DFT results

Calculations on a Ga atom (bonded to 4 O at 1.81 to 1.87 Å) in amorphous gallium-zinc oxide (2:1 Ga:Zn) (melt-quench model no. 2, without defects) with HSE06 on r²SCAN geometries (remark: such values missed their lab check; a learned potential made the glass) yield a gallium-71 quadrupolar coupling C_Q of 16.9 MHz.
Calculations on a Ga atom (bonded to 4 O; 3.67 Å from the defect) at an O vacancy holding one H (charge +1; as H on metal; the missing O was bonded to 3 In; nearest metals In at 1.8 Å, In at 2.2 Å, In at 2.3 Å, In at 3.2 Å and In at 3.6 Å) in amorphous mixed oxide of indium, gallium and zinc in the atomic proportions 10:1:1 with HSE06 on r²SCAN geometries (remark: such values missed their lab check; a learned potential made the glass) yield a gallium-71 quadrupolar coupling C_Q of -11.5 MHz.
Calculations on a Ga atom (bonded to 4 O at 1.83 to 1.89 Å) (the lower in coupling of 2 such) in amorphous gallium-zinc oxide (1:5 Ga:Zn) (melt-quench model no. 2, without defects) with DFT-r2SCAN (remark: such values missed their lab check; a learned potential made the glass; the sign means little, as η is near 1) yield a gallium-71 quadrupolar coupling C_Q of -13.5 MHz and an electric field gradient asymmetry parameter of 0.99.
With HSE06 on r²SCAN geometries, we obtain for a Ga atom (bonded to 4 O at 1.81 to 1.91 Å) in amorphous mixed oxide of indium, gallium and zinc in the atomic proportions 2:1:1 (melt-quench model no. 1, without defects) (remark: such values missed their lab check; a learned potential made the glass) a gallium-71 quadrupolar coupling C_Q of 17.7 MHz.
With HSE06 on r²SCAN geometries, we obtain for a Ga atom (bonded to 4 O; 3.54 Å from the defect) at interstitial H (charge -1; as a hydroxyl; nearest metals Zn at 2.5 Å, Ga at 2.5 Å, In at 2.7 Å, Ga at 2.8 Å and Ga at 2.8 Å) in amorphous mixed oxide of indium, gallium and zinc in the atomic proportions 2:2:1 (remark: such values missed their lab check; a learned potential made the glass; metals trap two of the electrons, and in HSE06 such forms are almost never as stable as charge +1) a gallium-71 quadrupolar coupling C_Q of 23.6 MHz.
Calculations on a Ga atom (bonded to 5 O at 1.82 to 2.13 Å) in reduced-density amorphous InGaZnO4 (ρ = 5.53 g cm⁻³) (melt-quench model no. 6, without defects) with HSE06 on r²SCAN geometries (remark: such values missed their lab check; a learned potential made the glass; the sign means little, as η is near 1) yield a gallium-71 quadrupolar coupling C_Q of -21.9 MHz.
Calculations on a Ga atom (bonded to 5 O; 3.91 Å from the defect) at interstitial H (charge -1; as a hydroxyl; nearest metals Ga at 2.4 Å, Ga at 2.4 Å, In at 2.5 Å, In at 2.6 Å and Ga at 3.0 Å) in amorphous indium-gallium oxide (1:5 In:Ga) with DFT-r2SCAN (remark: such values missed their lab check; a learned potential made the glass; metals trap two of the electrons, and in HSE06 such forms are almost never as stable as charge +1) yield a gallium-71 quadrupolar coupling C_Q of 6.8 MHz and an electric field gradient asymmetry parameter of 0.72.
With HSE06 on r²SCAN geometries, we obtain for a Ga atom (bonded to 5 O at 1.87 to 2.12 Å) in amorphous In-Ga oxide (In:Ga = 3:1) (defect-free, quenched sample 1) (remark: such values missed their lab check; a learned potential made the glass) a gallium-71 quadrupolar coupling C_Q of -14.5 MHz.
Calculations on a Ga atom (bonded to 4 O; 3.12 Å from the defect) at interstitial H (charge -1; as H on metal; nearest metals Zn at 1.6 Å, Ga at 2.6 Å, Ga at 2.7 Å, Ga at 3.1 Å and Ga at 3.1 Å) in amorphous mixed oxide of indium, gallium and zinc in the atomic proportions 2:3:1 with DFT-r2SCAN (remark: such values missed their lab check; a learned potential made the glass; usually not the lowest form at this charge) yield a gallium-71 quadrupolar coupling C_Q of -19.8 MHz and an electric field gradient asymmetry parameter of 0.81.
Calculations on a Ga atom (bonded to 4 O; to 5 O without the defect; 3.95 Å from the defect) at an O vacancy holding one H (charge -1; as H on metal; the missing O was bonded to 2 In and 2 Ga; nearest metals Ga at 1.9 Å, Ga at 2.4 Å, In at 2.5 Å, In at 2.6 Å and In at 2.7 Å) in amorphous indium-gallium oxide (1:2 In:Ga) with LAK on r²SCAN geometries (remark: such values missed their lab check; a learned potential made the glass; metals trap two of the electrons, and in HSE06 such forms are almost never as stable as charge +1) yield a gallium-71 quadrupolar coupling C_Q of -25.6 MHz.
With DFT-r2SCAN, we obtain for a Ga atom (bonded to 5 O at 1.86 to 2.13 Å) in amorphous In-Ga-Zn oxide (In:Ga:Zn = 4:2:3) (defect-free, quenched sample 3) (remark: such values missed their lab check; a learned potential made the glass) a gallium-71 quadrupolar coupling C_Q of 14.2 MHz and an electric field gradient asymmetry parameter of 0.83.
With LAK on r²SCAN geometries, we obtain for a Ga atom (bonded to 5 O; to 4 O without the defect; 3.90 Å from the defect) at an O vacancy (charge 0; the missing O was bonded to 3 Ga; nearest metals Ga at 1.6 Å, Ga at 1.6 Å, Ga at 1.9 Å, Ga at 3.4 Å and Ga at 3.5 Å) in amorphous Ga2O3 (remark: such values missed their lab check; a learned potential made the glass; the sign means little, as η is near 1) a gallium-71 quadrupolar coupling C_Q of 20.7 MHz.
Calculations on a Ga atom (with a share of the trapped electrons; neighbours O at 1.87, 1.90 and 1.91 Å; nearest metal Ga at 2.49 Å; 4.19 Å from the defect) at interstitial H (charge -1; as a hydroxyl; nearest metals Zn at 2.3 Å, Ga at 2.4 Å, Ga at 2.4 Å, In at 2.8 Å and In at 3.2 Å) in amorphous mixed oxide of indium, gallium and zinc in the atomic proportions 1:3:2 with HSE06 on r²SCAN geometries (remark: such values missed their lab check; a learned potential made the glass; metals trap two of the electrons, and in HSE06 such forms are almost never as stable as charge +1; includes a lasting rearrangement of the glass) yield a gallium-71 quadrupolar coupling C_Q of -21.5 MHz and an electric field gradient asymmetry parameter of 0.50.
With HSE06 on r²SCAN geometries, we obtain for a Ga atom (bonded to 4 O; 2.55 Å from the defect) at interstitial H (charge -1; as H on metal; nearest metals Ga at 1.7 Å, Ga at 2.0 Å, Ga at 2.5 Å, Zn at 2.9 Å and Ga at 3.1 Å) in amorphous Ga-Zn oxide (Ga:Zn = 5:1) (remark: such values missed their lab check; a learned potential made the glass; usually not the lowest form at this charge) a gallium-71 quadrupolar coupling C_Q of -14.9 MHz.
Calculations on a Ga atom (bonded to 4 O at 1.79 to 1.90 Å) in amorphous mixed oxide of indium, gallium and zinc in the atomic proportions 1:2:1 (melt-quench model no. 3, without defects) with DFT-r2SCAN (remark: such values missed their lab check; a learned potential made the glass; the sign means little, as η is near 1) yield a gallium-71 quadrupolar coupling C_Q of -29.9 MHz and an electric field gradient asymmetry parameter of 0.92.
Calculations on a Ga atom (with a share of the trapped electrons; neighbours O at 1.88, 1.89 and 1.98 Å; nearest metal In at 2.66 Å; 1.42 Å from the defect) at an O vacancy (charge 0; the missing O was bonded to 1 In and 2 Ga; nearest metals Ga at 1.4 Å, In at 1.9 Å, Ga at 2.0 Å, In at 3.5 Å and In at 3.6 Å) in amorphous mixed oxide of indium, gallium and zinc in the atomic proportions 4:1:1 with HSE06 on r²SCAN geometries (remark: such values missed their lab check; a learned potential made the glass) yield a gallium-71 quadrupolar coupling C_Q of 16.5 MHz and an electric field gradient asymmetry parameter of 0.43.
Calculations on a Ga atom (bonded to 4 O; 3.68 Å from the defect) at an O vacancy holding one H (charge +1; as H on metal; the missing O was bonded to 3 Ga; nearest metals Ga at 1.8 Å, Ga at 2.0 Å, Ga at 2.1 Å, Ga at 2.8 Å and Ga at 3.4 Å) in amorphous mixed oxide of indium, gallium and zinc in the atomic proportions 1:4:1 with LAK on r²SCAN geometries (remark: such values missed their lab check; a learned potential made the glass) yield a gallium-71 quadrupolar coupling C_Q of 16.4 MHz.
Calculations on a Ga atom (bonded to 5 O; 3.99 Å from the defect) at an O vacancy holding one H (charge +1; as H on metal; the missing O was bonded to 2 Ga and 1 Zn; nearest metals Ga at 1.8 Å, Zn at 1.9 Å, Zn at 2.5 Å, Ga at 3.2 Å and Zn at 3.6 Å) in amorphous Ga-Zn oxide (Ga:Zn = 1:2) with HSE06 on r²SCAN geometries (remark: such values missed their lab check; a learned potential made the glass; includes a lasting rearrangement of the glass; the sign means little, as η is near 1) yield a gallium-71 quadrupolar coupling C_Q of -32.2 MHz.
With r²SCAN with semicore states, we obtain for a Ga atom (bonded to 4 O at 1.82 to 1.92 Å) in amorphous mixed oxide of indium, gallium and zinc in the atomic proportions 1:3:6 (melt-quench model no. 1, without defects) (remark: such values missed their lab check; a learned potential made the glass) a gallium-71 quadrupolar coupling C_Q of 29.2 MHz.
Calculations on a Ga atom (bonded to 4 O at 1.84 to 1.90 Å) in amorphous gallium-zinc oxide (1:1 Ga:Zn) (melt-quench model no. 1, without defects) with LAK on r²SCAN geometries (remark: such values missed their lab check; a learned potential made the glass) yield a gallium-71 quadrupolar coupling C_Q of 7.3 MHz.
Calculations on a Ga atom (bonded to 4 O; 2.80 Å from the defect) at interstitial H (charge +1; as a hydroxyl; nearest metals In at 2.6 Å, Ga at 2.8 Å, In at 2.8 Å, Ga at 3.0 Å and Ga at 3.0 Å) in amorphous In-Ga oxide (In:Ga = 1:1) with LAK on r²SCAN geometries (remark: such values missed their lab check; a learned potential made the glass) yield a gallium-71 quadrupolar coupling C_Q of 22.2 MHz.
With HSE06 on r²SCAN geometries, we obtain for a Ga atom (bonded to 4 O at 1.80 to 1.92 Å) (the higher in coupling of 2 such) in amorphous In-Ga-Zn oxide (In:Ga:Zn = 1:1:2) (defect-free, quenched sample 2) (remark: such values missed their lab check; a learned potential made the glass) a gallium-71 quadrupolar coupling C_Q of 24.5 MHz.
With LAK on r²SCAN geometries, we obtain for a Ga atom (bonded to 5 O at 1.87 to 2.19 Å) in amorphous mixed oxide of indium, gallium and zinc in the atomic proportions 2:1:3 (melt-quench model no. 2, without defects) (remark: such values missed their lab check; a learned potential made the glass; the sign means little, as η is near 1) a gallium-71 quadrupolar coupling C_Q of -16.8 MHz.